With r2SCAN + one-dimensional multiphonon theory with HSE06 coupling, we obtain for the vacancy–Mg complex ($\mathrm{v_{Zn}}$–$\mathrm{Mg_{Zn}}$) in monoclinic InGaZnO$_{4}$ (P2/m) (ordered-cation model, N↑ − N↓ equivalent to 1 μB at q = +1 and 0 μB at q = 0) (remark: one charge is never the lowest (negative U); the spin is unsure; from an extrapolated curve; other routes probably dominate; such values missed their lab check badly, and real capture can be far faster) an electron capture cross section by direct multiphonon emission at 300 K for the defect in charge state +1 of 3.5e-15 cm². Calculations on Ag replacing Sn ($\mathrm{Ag_{Sn}}$) in cassiterite (SnO$_{2}$) (total magnetic moment 0 μB for q = +1 and 1 μB for q = 0) with DD-r2SCAN + one-dimensional multiphonon theory with HSE06 coupling (remark: a lower electronic state was found; from an extrapolated curve; other routes probably dominate; such values missed their lab check badly, and real capture can be far faster) yield an electron capture cross section by direct multiphonon emission at 300 K for the defect in charge state +1 of 1.3e-22 cm². With HSE06 + one-dimensional multiphonon theory, we obtain for the vacancy–N complex ($\mathrm{v_{O}}$–$\mathrm{N_{O}}$) in baddeleyite-type HfO$_{2}$ (at O sites with 3 Hf neighbors (average 2.08 Å) and 3 Hf neighbors (average 2.08 Å), spin moment 0 μB in the +3 charge state and 1 μB in the +2 charge state, with the +2 charge state in a metastable structure) (remark: one charge is never the lowest (negative U); from an extrapolated curve; other routes probably dominate; depends on where the coupling is taken; such values missed their lab check badly, and real capture can be far faster) an electron capture cross section by direct multiphonon emission at 300 K for the defect in charge state +3 of 8e-16 cm², an electron capture cross section by direct multiphonon emission at 150 K for the defect in charge state +3 of 5.3e-16 cm², an electron capture cross section by direct multiphonon emission at 450 K for the defect in charge state +3 of 1.2e-15 cm², an electron capture coefficient C$_{n}$ at 300 K by direct multiphonon capture, initial charge state +3 of 7.5e-09 cm³/s and a thermal activation energy of σ$_{n}$ near 300 K, electron capture at q = +3 of 0.03 eV. Calculations on a B interstitial ($\mathrm{B_{i}}$) in α-quartz SiO$_{2}$ (P3$_{2}$21) (M$_{tot}$ = 0 μ_B at q = -1, M$_{tot}$ = 1 μ_B at q = -2, metastable state at q = -2) with HSE06 + one-dimensional multiphonon theory (remark: the repulsion is overstated; such values missed their lab check badly, and real capture can be far faster) yield an electron capture cross section by direct multiphonon emission at 300 K for the defect in charge state -1 of 4.1e-24 cm², an electron capture cross section by direct multiphonon emission at 450 K for the defect in charge state -1 of 1.1e-22 cm², an electron capture coefficient C$_{n}$ at 300 K by direct multiphonon capture, initial charge state -1 of 6.9e-17 cm³/s and a thermal activation energy of σ$_{n}$ near 300 K, electron capture at q = -1 of 0.23 eV. Calculations on Co replacing Si ($\mathrm{Co_{Si}}$) in 3C-SiC (F-43m) (total magnetic moment 0 μB for q = +1 and 1 μB for q = 0) with HSE06 + one-dimensional multiphonon theory (remark: a lower electronic state was found; such values missed their lab check badly, and real capture can be far faster) yield a σ$_{p}$ (direct multiphonon, 300 K, q = 0) of 6.6e-17 cm², a σ$_{p}$ (direct multiphonon, 150 K, q = 0) of 7.2e-17 cm², a σ$_{p}$ (direct multiphonon, 450 K, q = 0) of 7.9e-17 cm², a C$_{p}$ (300 K, direct multiphonon capture, defect charge q = 0 before capture) of 5.9e-10 cm³/s and an E$_{a}$(σ$_{p}$) near 300 K, q = 0 before capture of 0.01 eV. Calculations on a Fe interstitial ($\mathrm{Fe_{i}}$) in wurtzite GaN (total magnetic moment 4 μB for q = +2 and 3 μB for q = +1) with DD-r2SCAN + one-dimensional multiphonon theory with HSE06 coupling (remark: from an extrapolated curve; such values missed their lab check badly, and real capture can be far faster) yield a σ$_{p}$ (direct multiphonon, 300 K, q = +1) of 2e-24 cm². With HSE06 + one-dimensional multiphonon theory, we obtain for La replacing Al ($\mathrm{La_{Al}}$) in sapphire (Al$_{2}$O$_{3}$) (total magnetic moment 2 μB for q = +2 and 1 μB for q = +1) (remark: the carrier moves to other atoms on the way, and a lower barrier may exist; the carrier changes its orbital on the way; such values missed their lab check badly, and real capture can be far faster) a σ$_{p}$ (direct multiphonon, 300 K, q = +1) of 8.8e-20 cm², a σ$_{p}$ (direct multiphonon, 150 K, q = +1) of 5e-21 cm², a σ$_{p}$ (direct multiphonon, 450 K, q = +1) of 4.9e-19 cm², a C$_{p}$ (300 K, direct multiphonon capture, defect charge q = +1 before capture) of 7e-13 cm³/s and an E$_{a}$(σ$_{p}$) near 300 K, q = +1 before capture of 0.11 eV. Calculations on Re replacing Ti ($\mathrm{Re_{Ti}}$) in rutile TiO$_{2}$ (P4$_{2}$/mnm) (total magnetic moment 0 μB for q = +3 and 1 μB for q = +2) with DD-r2SCAN + one-dimensional multiphonon theory with HSE06 coupling (remark: depends on the cell's size; the host also self-traps holes; other routes probably dominate; such values missed their lab check badly, and real capture can be far faster) yield a σ$_{p}$ (direct multiphonon, 300 K, q = +2) of 3.7e-20 cm².